First-principles data

DFT (r2SCAN) predicts that Y₄Co₃Ga (Pmm2, no. 25) has a magnetic moment of 0.07 μB per atom.
r2SCAN+SOC gives Bi4(P2Se6)3 (P21/c) a r2SCAN gap with the coupling of 1.18 eV.
DFT (r2SCAN) predicts that BaRh₂Sn₃ (Cmcm, no. 63) has a plasma frequency of 3.21 eV, a rms Fermi velocity of 5.12 ×10⁵ m/s, a resistivity times mean free path of 25.6 ×10⁻¹⁶ Ω m², a lowest plasma frequency of 2.73 eV, a highest plasma frequency of 3.59 eV and a resistivity times mean free path along best axis of 21.2 ×10⁻¹⁶ Ω m².
DFT (r2SCAN) gives Hf₂Zr₄Al₃N₃ (C2/c, no. 15) a volume of 16.1 Å³ per atom.
DFT (r2SCAN) predicts that HfZr2Rh (Cmcm) has a field gradient Vzz (Hf) of -4.33 ×10²¹ V/m², a field gradient's asymmetry (Hf) of 0.18, a quadrupole coupling size (Hf) of 353 MHz, a highest NQR line (Hf) of 75.4 MHz, a field gradient Vzz (Zr) of 4.78 ×10²¹ V/m² and a field gradient's asymmetry (Zr) of 0.89.
r2SCAN+U+rVV10 predicts that Rb₃CuHg₂Cl₉ (C2/m, no. 12) has a sizes of spin moments (with spin-orbit coupling, Cu) of 0.53 μB.
hybrid DFT (HSE06) predicts that β-K2SO4-type cesium selenate (Pnma, no. 62) has a calculated least direct gap of 6.08 eV and a calculated band gap with spin-orbit coupling of 6.08 eV.
DFT (r2SCAN) gives Ca₃AgHf₃F₂₀ (P6₃/m, no. 176) a magnetic moment of 0.00 μB per atom.
DFT (r2SCAN) predicts that BaNiZn₃ (Pm3̄m, no. 221) has a mean Bader charge (Ba) of 1.20 e, a mean Bader charge (Ni) of -0.68 e and a mean Bader charge (Zn) of -0.17 e.
DFT (r2SCAN) predicts that Sc₂NbZn₆ (P6/mmm, no. 191) has an interband ε2 (0.5 eV) of 25, an interband ε2 (0.75 eV) of 46, an interband ε2 (1 eV) of 36, an interband ε2 (1.25 eV) of 27, an interband ε2 (1.5 eV) of 20 and an interband ε2 (2 eV) of 14.
r2SCAN+rVV10 gives Sb₃SeI₄Cl₃ (P3m1, no. 156) a band centre from the valence band top (filled shells, I 5p) of -1.76 eV, an electrons per atom (filled shells, Cl 3p) of 5.4 and a band centre from the valence band top (filled shells, Cl 3p) of -2.89 eV.
DFT (r2SCAN) predicts that silica (P6₃22, no. 182) has a field gradient Vzz (Si) of -0.072 ×10²¹ V/m² and a field gradient's asymmetry (Si) of 0.00.